Computed values

* MgZnPbSnS4 (P2/m, monoclinic), +1.2% uniaxial strain along [010]: SCAN0 calculated lowest direct band-gap energy E_dir 1.484 eV
* BiSbTe2I2 (Pm, monoclinic): HSE06+D3 calculated lowest direct band-gap energy E_dir 1.537 eV